Computed values

Task: estimate the harmonic transition-state theory on r²SCAN+rVV10//rev-vdW-DF2 result for the reaction Sc(acac)3* + H* → Sc(acac)2* + Hacac* on Al/Sc-terminated Al3Sc(111) precovered with 6.9 H per nm² (2.03 nm² cell, Hacac: acetylacetone (enol), acac: acetylacetonate) (remark: the same calculation in rev-vdW-DF2 missed its lab check on clean surfaces' barriers; the saddle has no imaginary mode on a rigid slab; the layer rearranges into a higher form than its reference, and a lower one may exist; the search may have missed a lower arrangement of the layer; the barrier may be too low, as DFT didn't follow the whole path; DFT didn't follow the whole path; may be too fast, as any rise to the separated fragments isn't counted).
Answer: log₁₀(k1/s⁻¹), forward step, per site with θ = 1 for each adsorbed reactant, T = 200 °C -13.1, log₁₀(k1/s⁻¹), forward step, per site with θ = 1 for each adsorbed reactant, T = 300 °C -8.5 and log₁₀(k1/s⁻¹), forward step, per site with θ = 1 for each adsorbed reactant, T = 400 °C -5.4

Task: estimate the DFT-r2SCAN result for an O atom (bonded to 1 In, 1 Ga and 2 Zn; 2.55 Å from the defect) at an O vacancy (charge +2; the missing O was bonded to 2 Ga and 2 Zn; nearest metals Ga at 2.1 Å, Zn at 2.2 Å, Zn at 2.3 Å, Ga at 2.4 Å and In at 3.4 Å) in a-InGaZnO4 obtained at a quenching rate of 3 K ps⁻¹ (remark: not checked against measurements; a learned potential made the glass; without the cell's charged background, about 0.2 eV higher per unit of positive charge; with the core hole its sign may differ).
Answer: initial-state O 1s core-level binding energy shift relative to the O average in the defect-free film 0.86 eV and initial-state ΔBE(O 1s) vs. the same atom without the defect 0.80 eV

Q: What does ωB97X-D3(BJ) give for the gas-phase protolysis Al(CH3CH(CH3)O)(CH3)2 + CH3OH → Al(CH3O)(CH3)2 + CH3CH(CH3)OH?
A: The distance between the newly bonded Al and O atoms in the first product is 1.70 angstrom, the Mayer bond order (MBO) of the newly formed Al–O bond in the first product is 1.14, the Hirshfeld atomic charge of aluminum in product 1 is 0.62 e, the H–O internuclear separation for the new bond in the second-listed product is 0.96 angstrom and the Mayer bond order of the new H-O bond in the second product is 0.98.

Q: What does DFT-r2SCAN give for Zn on Mo's site in amorphous Mo2C (mean over sites) (remark: not checked against measurements; a learned potential made the glass; some hops end in hardly any well; only 2 sites gave a value; sites were chosen for an easy hop of the host's atom)?
A: The jump barrier into an adjacent molybdenum vacancy is 0.30 eV and the Ea(vacancy hop) − Ea(Mo self-hop), from barrier difference minus vacancy binding is -1.22 eV.

Task: estimate the ωB97X-D3(BJ) result for the gas-phase protonolysis TS for WOCl4 + HBr → WOBrCl3 + HCl (singlet PES).
Answer: magnitude of ν_imag 340 cm^-1 and Hirshfeld charge of the first reactant fragment 0.09 e

Q: What does DFT-r2SCAN give for Al_Ta in the TiN(001)/a-Ta2O5/TiN(001) stack with 5.2 excess O per nm² (interface 1, a-Ta2O5 side, 10.0 Å from the electrode's surface plane, site bonded to 7 O, 8.6×10¹³ /cm²) (remark: one site in one model)?
A: The charge state of the defect when the electrode sets the Fermi level is -2 e, the Bader electrons gained by the electrode from the defect is -0.57, the Bader effective charge of the Al atom (negative = electrons gained) is 2.60 e and the distance from the Al atom to its nearest bonded neighbour, O is 1.810 angstrom.

Task: estimate the DFT-r2SCAN result for a Ga atom (bonded to 5 O; 3.87 Å from the defect) at an O vacancy (charge 0; the missing O was bonded to 3 Ga; nearest metals Ga at 1.7 Å, Ga at 2.2 Å, Ga at 2.2 Å, Ga at 3.4 Å and Ga at 3.5 Å) in amorphous In-Ga oxide (In:Ga = 1:5) (remark: such values missed their lab check; a learned potential made the glass; includes a lasting rearrangement of the glass).
Answer: NQCC C_Q for Ga-71 20.4 MHz and asymmetry parameter η of the electric field gradient tensor 0.10

Task: estimate the HISS result for substitutional C on the O site (C(O)) in ferroelectric orthorhombic hafnium oxide (on O bonded to 4 Hf at 2.18 Å on average, magnetization 1 μB per cell at charge +5 and 0 μB per cell at charge +4) (remark: it has rearranged away from the named sites; one charge is never the lowest (negative U); an unsure charge correction; a lower structure may be missing).
Answer: total mass-weighted distortion ΔQ (+5/+4) 2.53 amu^½ Å and largest atom displacement on changing charge state, +5/+4 0.21 angstrom

Q: What does harmonic transition-state theory on optB88-vdW//rev-vdW-DF2 give for CCHC* dissociation into CHC* and C* on Rh(211) with 19.7 preadsorbed O atoms per nm² (supercell area of 1.07 nm²) (remark: the same calculation in rev-vdW-DF2 missed its lab check on clean surfaces' barriers; the surface itself rearranges; the layer rearranges into a higher form than its reference, and a lower one may exist; may include a further rebuilding of the surface)?
A: The 200 °C forward rate constant, log10(k/s⁻¹) is -8.2, the 300 °C forward rate constant, log10(k/s⁻¹) is -4.3 and the 400 °C forward rate constant, log10(k/s⁻¹) is -1.5.

Q: What does r²SCAN+rVV10 give for the band of the O-H stretch of hydrogen-bonded OH bonded to Si (one mode per cell) at the reacting site after the step O-H* + MoCl5 → O-MoCl4* + HCl on OH-terminated α-cristobalite SiO2(101) with 4.9 single Si-OH groups per nm² (1.6 nm² surface cell) (remark: such values missed their lab check in r2SCAN+rVV10; the product may have lower forms)?
A: The ω_harm is 3630 cm^-1 and the ω_harm (D in place of H) is 2645 cm^-1.

Q: What does RPBE on r²SCAN geometries give for Cu-site Au in amorphous Cu50Zr50 (site average) (remark: not checked against measurements; a learned potential made the glass; some hops end in hardly any well; sites were chosen for an easy hop of the host's atom)?
A: The jump barrier into an adjacent copper vacancy is 0.77 eV.

Q: What does DFT-r2SCAN give for an O atom (bonded to 1 In, 1 Ga and 1 Zn; to 2 In, 1 Ga and 1 Zn without the defect; 2.47 Å from the defect) at interstitial H (charge -1; as a hydroxyl; nearest metals Ga at 2.5 Å, Ga at 2.6 Å, Ga at 2.6 Å, In at 2.8 Å and In at 2.8 Å) in amorphous indium gallium zinc oxide with an atomic ratio of In:Ga:Zn = 3:2:1 (remark: such values missed their lab check; a learned potential made the glass; it may ionize in a larger cell; metals trap two of the electrons, and in HSE06 such forms are almost never as stable as charge +1; includes a lasting rearrangement of the glass)?
A: The ¹⁷O C_Q is 3.70 MHz and the asymmetry parameter η of the electric field gradient tensor is 0.59.

Task: estimate the r²SCAN+rVV10 result for Ti substituting for Si at the coincidence interface of Si-terminated CoSi2(111) with two sheets of graphene (one solute atom per 1.10 nm², matched at 3:7 surface cells, rotated by 10.9°, graphene strained by 0.1% and 0.1%) (remark: not checked against measurements; an idealized interface, with no sites tried inside the graphene).
Answer: free-surface segregation energy (substitutional, bulk CoSi2 reference, solute on the CoSi2 fracture face, negative = binding) -0.20 eV

Task: estimate the DFT-r2SCAN result for an O atom (bonded to 1 Ti at 1.98 Å and 2 Hf at 2.02 to 2.06 Å; 4.1 Å from the defect's centre; 2.0 Å into the amorphous HfO2 from the electrode's outer plane) at O on C's site (2.0 Å into the electrode from the electrode's outer plane) in a stack of HfO2 (amorphous) contacted on both sides by Ti3AlC(001) (remark: one small model of the interface; the stack's own moments are left out).
Answer: Bader charge on O in the ground state -1.37 e and electron gain Δn at the core-hole site (bands within ~1 eV of EF) -0.02

Q: What does r²SCAN with HSE06 band edges give for substitutional B on the Zr site (B(Zr)) in zirconium silicate [I41/amd] (chemical potentials referenced to the elemental phases) (remark: not checked against measurements)?
A: The midgap formation energy is 8.42 eV and the lowest-formation-energy charge state at midgap is -1 e.

Q: What does PBE0-D3(BJ)//ωB97X-D3(BJ) give for gaseous RuCl3I (remark: a ground state's spin is unsure)?
A: The singlet–triplet energy difference (triplet minus singlet) is 14.7 kJ mol⁻¹ and the energy of the quintet relative to the singlet is 11.2 kJ/mol.

Q: What does r²SCAN+rVV10 give for tetragonal (P42/nmc) HfO2 co-doped with 6.25 at.% Y and 3.12 at.% Mo (cation basis) (fully relaxed Hf29Y2MoO64 supercell, one special quasi-random structure)?
A: The effective coordination number around O is 3.2 and the mean bond length of oxygen atoms is 2.125 angstrom.

Task: estimate the HISS result for the B–Pt complex (B(Si)–Pt(Si)) in diamond cubic silicon [Fd-3m] (spin-polarized, total moment 1 μB at charge state 0 and 0 μB at charge state -1) (remark: from an extrapolated curve; such barriers missed their lab check, and real ones can be far lower).
Answer: classical barrier to electron trapping by the defect in charge state 0, from configuration-coordinate curves 0.37 eV and hole capture barrier Eb (classical, CCD, initial charge state q = -1) 2.33 eV

Q: What does HSE06 ΔSCF give for an O atom (bonded to 2 Si at 1.59 to 1.65 Å with an angle of 168°; 3.1 Å from the defect's centre; 1.0 Å into the Si from the interface) at a Si dangling bond (backed by three Si, a model of the Pb1 centre) with added O (charge +1; 0.8 Å into the Si from the interface) in a stack of SiO2 on Si(001) (remark: atoms' shifts narrowly missed their lab check; one small model of the interface; the defect has rebonded away from its first site)?
A: The ΔEB(O 1s) relative to the same atom in the defect-free system is 0.63 eV.

Task: estimate the LAK on r²SCAN+rVV10 geometries result for P-3m1 HfS2 doped with 1.7×10^21 cm^-3 Re on Hf sites (11.1% substitution) (non-SOC calculation, bulk layered phase, ordered array of charge-neutral dopants, undoped lattice constants from r2SCAN+rVV10) (remark: not checked against measurements).
Answer: valence-band shift ΔEv relative to the undoped crystal, aligned at the host cores 0.001 eV, valence-band-edge spectral weight after doping 98 %, Re character of the VBM 0.4 %, energy of the minority-spin valence band edge relative to the majority-spin edge 0.025 eV, energy shift of the bottom of the conduction band on doping, with the cores of the host atoms lined up 0.022 eV and unfolded weight at the conduction band edge Ec 76 %

Q: What does ωB97M-V/C-PCM//B3LYP-D4 give for the aqueous oxidation of the Al-N bond of Al(OH)2(H2O)-NH2 (a cluster model of AlN) by H2O2 (3 further explicit waters, etchant at 1 mol/L, multistep oxidation) (remark: this method missed its lab check; the change with temperature is unreliable; probably too high, as this functional overestimates saddles with a long O-O bond; the metal has fewer neighbors than in many solids, so may react far more easily than its film; the metal may hold too few waters; ωB97M-V's barriers on metals are below measured ones)?
A: The lg(k/s⁻¹) per bond from Eyring theory at 80 °C and c(etchant) = 1 mol/L is -9.1.

Task: estimate the RPBE//r²SCAN+rVV10 result for the etch step COF2(g) → COF (on 1 Cu and 1 O) + F (on 2 Cu), with the surface's Cu-Cu formed, and Cu-Cu, Cu-Cu, Cu-O and Cu-O parted (COF2 breaking its C-F bond) on bare Cu2O(111) (1.24 nm² cell) (remark: not checked against measurements; the path starts from an adduct; the reference surface relaxed to a lower form; the saddle covers only a later part of the step; the surface is metastable, as it has a lower form).
Answer: activation energy Ea, referenced to the adsorbed state 0.27 eV, ΔETS (relative to the separated reactants) 0.41 eV and overall barrier (largest rise from any state to a later one) 0.41 eV

Task: estimate the DFT-r2SCAN result for C on Si's site next to Ga on Si's site in 4H-SiC [P63mc] (4H polytype, charge -1, Cs symmetry, local vibrational mode: the highest of 4, mostly of atoms other than the defect's C, in a phonon gap) (remark: its lab check passed, but had no case like this).
Answer: harmonic vibrational wavenumber 706 cm^-1

Task: estimate the DFT (LDA) result for perovskite BaZrO3 with 1 Bi for Ba and 1 Li for Ba in 8 formula units (lowest arrangement found, stress-free, space group P4mm, pseudocubic axes a ≤ b ≤ c, single domain at 0 K and fixed strain) (remark: the same calculation in r2SCAN+rVV10 missed its lab check; the cell is polar, so this may be a frozen ferroelectric's response).
Answer: Tr(ε_static)/3 35.6, static εr (E ∥ a) 37.3, εb(0) 37.3 and εc(0) 32.2

Task: estimate the optB88-vdW//rev-vdW-DF2 result for the SiH2Cl2* → SiH2Cl* + Cl* step on TaSi2(10-12) with Si termination and 9.2 Cl per nm² preadsorbed (supercell area of 1.53 nm²) (remark: the same calculation in rev-vdW-DF2 missed its lab check on clean surfaces' barriers; the layer has a lower arrangement that the search missed; the surface itself rearranges; counts from the reactant's rearranged layer; the top may be too high, as its layer is in a higher form than the reactant's; may include a further rebuilding of the surface; the layer is metastable; only an estimate, as no saddle converged).
Answer: transition-state energy relative to the gas-phase reactant 2.64 eV

Task: estimate the harmonic transition-state theory on r²SCAN+rVV10//rev-vdW-DF2 result for the elementary step SiHCl3* → SiCl3* + H* on the Si termination of Mo3Si(110) at 11.8 nm⁻² N precoverage (supercell area of 1.35 nm²) (remark: the same calculation in rev-vdW-DF2 missed its lab check on clean surfaces' barriers; the layer has a lower arrangement that the search missed; the surface itself rearranges; counts from the reactant's rearranged layer; may include a further rebuilding of the surface).
Answer: common logarithm of the reaction probability per surface collision from the gas phase at 300 °C, layer blocking not included -4.0

Q: What does r²SCAN+rVV10 give for the reaction CH3* + H* → CH4(g) (recombinative desorption) at two bonded surface atoms (In-CH3 and As-H) on otherwise clean InAs(110) (1.57 nm² cell)?
A: The zero-point energy correction to the activation energy is -0.07 eV and the ZPE(separated products) − ZPE(initial state) is 0.05 eV.

Q: What does RPBE//rev-vdW-DF2 give for the dissociation of adsorbed HCOOH into adsorbed HCOO and H on Mo(321) with 2.4 preadsorbed Cp ligands per nm² (supercell area of 1.67 nm²) (remark: the layer has a lower arrangement that the search missed)?
A: The activation energy (Ea) relative to the adsorbed reactant state is 0.38 eV and the reverse reaction barrier with respect to separately adsorbed products is 1.76 eV.

Task: estimate the r²SCAN ΔSCF on r²SCAN+rVV10 geometries result for an F atom (bonded to C; one of 6 alike) of intact adsorbed hexafluoroacetylacetone (enol) on p(2×2) asymmetric-dimer reconstruction of clean Ge(100) (coverage = 0.78/nm2) (remark: its lab check passed, but had no case like this).
Answer: F 1s BE (vs. E_vac of the adsorbate-free surface, one-point calibration to experiment) 692.26 eV

Q: What does BEEF-vdW on rev-vdW-DF2 geometries give for an ordered monolayer of the carboxylic acid C12H24O2 (R-COOH → RCOO* + H*, R = undecyl, H* on a surface anion) on unmodified ZrO2(-111) in the monoclinic phase (Γ = 2.25 molecules nm⁻², 1/cell) (remark: not checked against measurements)?
A: The grafting energy per molecule from the vapour onto the ungrafted surface (favourable when negative) is -2.65 eV.

Task: estimate the ωB97M-V//ωB97X-D3(BJ) result for the reactant complex of the gas-phase protolysis Cu(dmap)2 + CH3CH(CH3)OH → Cu(CH3CH(CH3)O)(dmap) + Hdmap (doublet; Hdmap: 1-dimethylamino-2-propanol, dmap: 1-dimethylamino-2-propoxide) (remark: not checked against measurements).
Answer: enthalpy change from the free reactants at 298 K -51.4 kJ mol⁻¹

Q: What does HSE06 on r²SCAN geometries give for an O atom (bonded to 1 In, 1 Ga and 2 Zn; 3.78 Å from the defect) at interstitial H (charge -1; as H on metal; nearest metals Ga at 1.6 Å, Zn at 1.8 Å, In at 2.5 Å, Zn at 2.7 Å and Ga at 3.1 Å) in amorphous indium gallium zinc oxide with an atomic ratio of In:Ga:Zn = 4:1:1 (remark: such values missed their lab check; a learned potential made the glass; usually not the lowest form at this charge; includes a lasting rearrangement of the glass)?
A: The ¹⁷O C_Q is -3.34 MHz.